Formula & Space group & System & Theory & Remark & Result \\
\hline
OsAl & Pm-3m & N trapped at a vacancy of Al, N next to 2 Al and 3 Os, one Os atom moved from its own site to a site of Al, including the vacancy's formation, N taken from N2 gas, removed Al referred to the pure element & r2SCAN+rVV10 on rescaled r2SCAN geometries & not checked against measurements & heat of solution without zero-point correction 3.42 eV; ZPE-corrected solution energy (ZPE from r2SCAN) 3.45 eV \\
TiSi2 & Fddd & ruthenium on the silicon site, Δμi ≤ 0 and vacancy E_f ≥ 0 as the only bounds on the rich limits, no limits from other compounds & r2SCAN & not checked against measurements & defect formation energy of dissolved Ru, Ti-rich chemical potentials, bulk Ru reference 0.46 eV; defect formation energy of dissolved Ru, Si-rich chemical potentials, bulk Ru reference 1.25 eV \\
Mo2N & I41/amd & Al on N's site, rich limits set by the pure elements or spontaneous vacancies, ignoring other compounds & optB86b-vdW on r2SCAN geometries & not checked against measurements; the host's order may not be its lowest; the perfect host can distort, which makes this less sure & defect formation energy of dissolved Al, Mo-rich chemical potentials, bulk Al reference 5.18 eV; defect formation energy of dissolved Al, N-rich chemical potentials, bulk Al reference 5.68 eV \\
Al2O3 glass & - & one Ar atom, deepest energy well in a single cell, centered 2.3 Å from the closest atom of the undisturbed matrix, with a closest contact of 2.47 Å between Ar and Al & rev-vdW-DF2 on r2SCAN+rVV10 geometries & not checked against measurements; a learned potential made the glass & E(host + dissolved gas) − E(host) − E(free gas) 1.89 eV \\
carbon-doped oxide (SiCOH) with one CH3 per Si (amorphous Si22C22O33H66 model) & - & one CO molecule, deepest energy well in a single cell, centered 2.31 Å from the closest atom of the undisturbed matrix, with a closest contact of 2.62 Å between O and H & r2SCAN+rVV10 & not checked against measurements; the glass is a bond-switching model & E(host + dissolved gas) − E(host) − E(free gas) -0.22 eV; ZPE correction to the solution energy 0.02 eV \\
TiN & Fm-3m & Cl bound to the Ti vacancy, Cl with 6 N and 4 Ti neighbors, including Ti vacancy formation, chemical potentials from gaseous Cl2 for Cl and the pure element for Ti & r2SCAN & not checked against measurements & heat of solution without zero-point correction 8.84 eV; heat of solution with zero-point correction 8.89 eV \\
Co & P63/mmc & O trapped at a vacancy, ferromagnetic, O next to 5 Co, including the vacancy's formation, O taken from O2 gas & RPBE & not checked against measurements & heat of solution without zero-point correction 1.00 eV; heat of solution with zero-point correction 1.02 eV \\
WSi2 & I4/mmm & interstitial Ti & PBEsol on r2SCAN geometries & not checked against measurements; may not be converged with the cell's size & solution energy of Ti relative to bulk Ti 6.58 eV \\
Na interstitial in a-Si4O5N2 & - & defect charge +1, EF at mid-gap, mean over cells (lowest-energy site in each) & r2SCAN+rVV10 on r2SCAN geometries & not checked against measurements; a learned potential made the glass & solution energy referenced to bulk Na -1.59 eV; dissolution energy with respect to a free Na atom -2.72 eV \\
an extra Hg atom in amorphous Pd78Cu6Si16 & - & relaxed from the largest voids, mean over sites & r2SCAN & not checked against measurements; a learned potential made the glass & solution energy referenced to bulk Hg 0.38 eV; solution energy at the easiest hop's saddle against bulk Hg 1.09 eV \\
added magnesium atom in amorphous SiO2 of low density & - & charge state q = 0, lowest-energy site per supercell, averaged over supercells & DD-PBE0 on r2SCAN geometries & not checked against measurements; the glass is a bond-switching model & dissolution energy with respect to a free Mg atom -0.81 eV \\
Cu interstitial in a-NbN & - & inserted into the largest voids, then relaxed, average over sites & PBEsol on r2SCAN geometries & not checked against measurements; a learned potential made the glass; the glass settled further at some sites & solution energy referenced to bulk Cu 0.30 eV \\
Ti & P63/mmc & substitutional manganese & PBEsol on r2SCAN geometries & not checked against measurements & solution energy of Mn relative to bulk Mn 0.48 eV \\
Ta2AlC & P63/mmc & ruthenium on the tantalum site & optB86b-vdW on r2SCAN geometries & not checked against measurements & Ru impurity formation energy, referenced to bulk Ru and bulk Ta 1.55 eV \\
TaSi2 & P6222 & Pt on Ta's site, rich limits set by the pure elements or spontaneous vacancies, ignoring other compounds & RPBE on r2SCAN geometries & not checked against measurements & defect formation energy of dissolved Pt, Ta-rich chemical potentials, bulk Pt reference 1.81 eV; defect formation energy of dissolved Pt, Si-rich chemical potentials, bulk Pt reference 0.47 eV \\
Ni & Fm-3m & O–vacancy complex, ferromagnetic, O with 4 Ni neighbors, vacancy formation included, O referenced to gas-phase O2 & RPBE & not checked against measurements & heat of solution without zero-point correction 1.02 eV; heat of solution with zero-point correction 1.02 eV \\
NiSi & Pnma & interstitial F, most stable site, F taken from F2 gas & RPBE on rescaled r2SCAN geometries & not checked against measurements & heat of solution without zero-point correction 0.85 eV; ZPE-corrected solution energy (ZPE from r2SCAN) 0.88 eV \\
Ta2C & P-3m1 & silicon on the carbon site & PBEsol on r2SCAN geometries & not checked against measurements & E_sol(Si), μ_Si = E_bulk(Si), μC = E(diamond) 3.98 eV \\
TiAl3 & I4/mmm & ruthenium on the titanium site, Δμi ≤ 0 and vacancy E_f ≥ 0 as the only bounds on the rich limits, no limits from other compounds & r2SCAN & not checked against measurements & defect formation energy of dissolved Ru, Ti-rich chemical potentials, bulk Ru reference 0.05 eV; defect formation energy of dissolved Ru, Al-rich chemical potentials, bulk Ru reference -1.69 eV \\
Ta4N5 & I4/m & interstitial Si & optB86b-vdW on r2SCAN geometries & not checked against measurements & solution energy of Si relative to bulk Si 2.37 eV \\
Sb interstitial in a-WN & - & inserted into the largest voids, then relaxed, average over sites & RPBE on r2SCAN geometries & not checked against measurements; a learned potential made the glass; the glass settled further at some sites & solution energy referenced to bulk Sb 2.08 eV \\
amorphous AlN & - & one H2 molecule, at one cell's lowest site, centred 1.98 Å from the nearest atom of the undisturbed glass, closest contact H to Al 1.95 Å & r2SCAN+rVV10 & not checked against measurements; a learned potential made the glass; for the intact gas, which may also react with the glass & E(host + dissolved gas) − E(host) − E(free gas) 0.66 eV; ZPE correction to the solution energy 0.17 eV \\
interstitial Ir atom in OSG (SiCOH) with two methyl groups per three Si atoms & - & charge state q = 0, lowest-energy site per supercell, averaged over supercells & PBEsol on r2SCAN geometries & not checked against measurements; the glass is a bond-switching model & solution energy referenced to bulk Ir 4.26 eV; dissolution energy with respect to a free Ir atom -4.12 eV \\
interstitial Ge atom in OSG (SiCOH) with two methyl groups per three Si atoms & - & charge state q = 0, lowest-energy site per supercell, averaged over supercells & r2SCAN+rVV10 on r2SCAN geometries & not checked against measurements; the glass is a bond-switching model & solution energy referenced to bulk Ge 1.83 eV; dissolution energy with respect to a free Ge atom -2.22 eV \\